Calculated properties

At the r2SCAN+rVV10 level, Ca2SeCl2 (space group No. 164) shows a mass per unit volume of 2.88 g/cm3, an E_compound − E_competing phases of 19 meV per atom and a crystal binding energy relative to isolated atoms of 4.55 eV atom⁻¹. According to r2SCAN, Ba8Sr8Ca8WMo7O48 (space group F-43m) has a mass per unit volume of 5.39 g/cm3, an E_compound − E_competing phases of 37 meV per atom and a crystal binding energy relative to isolated atoms of 5.80 eV atom⁻¹. At the r2SCAN level, Cu72PbSi23 (space group P-6m2) shows a mass per unit volume of 7.97 g/cm3, an E_compound − E_competing phases of 42 meV per atom, a crystal binding energy relative to isolated atoms of 4.10 eV atom⁻¹ and a Fermi-level density of states of 0.26 per eV per atom. At the r2SCAN level, β-Mg2P2O7 shows a mass per unit volume of 3.17 g/cm3, an E_compound − E_competing phases of -18 meV per atom and a crystal binding energy relative to isolated atoms of 5.49 eV atom⁻¹. When Mg2P2O7 (monoclinic, P21/c) is measured, the density is 3.06 g/cm³. According to r2SCAN, Cu2GaAlSe2S2 (space group C2) has a mass per unit volume of 4.62 g/cm3, an E_compound − E_competing phases of 30 meV per atom and a crystal binding energy relative to isolated atoms of 3.89 eV atom⁻¹. At the r2SCAN+U level, lanthanum iron garnet (Fe5La3O12) shows a mass per unit volume of 5.66 g/cm3 and an E_compound − E_competing phases of 17 meV per atom. At the r2SCAN level, SnPb2O4 (space group No. 55) shows a mass per unit volume of 8.04 g/cm3, an E_compound − E_competing phases of -25 meV per atom and a crystal binding energy relative to isolated atoms of 4.40 eV atom⁻¹. According to r2SCAN, NiV11O18 (space group P1) has a mass per unit volume of 5.06 g/cm3, an E_compound − E_competing phases of 24 meV per atom, a crystal binding energy relative to isolated atoms of 6.13 eV atom⁻¹ and a Fermi-level density of states of 0.31 per eV per atom.